Calculations on the (110) Na₂AgCl₃ surface [I4/mmm, No. 139] (11.1 Å film) with r2SCAN meta-GGA yield an electron affinity (EA) of 2.62 eV. Calculations on the (100) Ca₂Ir₂Ni surface [Immm, No. 71] (4.3 Å film) with v2-sregTM (remark: doubtful: the average over energy may be far from the value at the Fermi level itself, and can even change the other way) yield a density of states N(E) averaged over approximately EF ± 0.2 eV of 1.017 states/eV per atom. With r2SCAN meta-GGA, we obtain for a neutral germanium-site vacancy (V_Ge) (4-fold site) in LaPtGe₂ [P2₁/m, No. 11] (32-atom cell, from the pure elements) a formation enthalpy of 1.39 eV. Calculations on Co5WSi4 [P4/mmm] with BEEF-vdW yield a density of states N(E) averaged over approximately EF ± 0.4 eV of 0.626 states/eV per atom, a degree of spin polarisation around EF of -4.41 % and a largest local magnetic moment (spin contribution) of 0.547 μ_B. With PET-OMAD-S+D3(BJ) (machine-learned potential), we obtain for SrMg₅TeSe₅ [P1, No. 1] an isotropic shear modulus μ (Hill approximation) of 37.24 GPa, a VRH Young's modulus of 92.55 GPa, a frequency of the highest optical mode at Γ in the computed cell of 307.8 1/cm, a mixing enthalpy with respect to C2/m SrMg₅Te₆ and C2/m SrMg₅Se₆ of 12.85 meV atom⁻¹, a Poisson's ratio (Voigt–Reuss–Hill average) of 0.243 and a longitudinal wave speed cL in a polycrystal of 4.850 km s⁻¹. Calculations on a neutral Se vacancy (site 5 of 8) in Hf4ZrSe8Te2 [P3m1] (45-atom cell) with r2SCAN+D3(BJ) yield an average outward displacement of the defect's nearest neighbors of 0.335 angstrom and a largest displacement magnitude among host-lattice atoms of 0.359 angstrom. With PET-OMat-S (machine-learned potential), we obtain for Ti₄TlIn₃Sn₄ [Cm, No. 8] an atomic volume of 21.4 Å³/atom. With SOGGA, we obtain for the (11-20) CaSn₂Te₃ surface [P-3m1, No. 164] (6.7 Å film) an electron affinity (EA) of 4.00 eV.